Simulation summary

Task: estimate the r²SCAN result for NiCuZnGa in F-43m, No. 216.
Answer: formation energy -0.2 eV atom⁻¹

Q: What does HSE06 give for Sr7PbO8 in Fm-3m?
A: The calculated electronic band gap E<sub>g</sub> with SOC included is 3.65 eV, the density is 5.73 g/cm³ and the formation energy with respect to competing phases is 22 meV/atom.